First-principles data

Task: estimate the PBE result for the (010) surface of GaAl4P4As in Cm (3.9 Å film).
Answer: ionization potential (IP) 5.85 eV

Q: What does PBEsol give for the V_{Sn}^{0} defect in a sheet of Sn2GeSe6 (calculated in a cell of 27 atoms) (remark: doubtful)?
A: The ionization potential (IP) is 5.42 eV.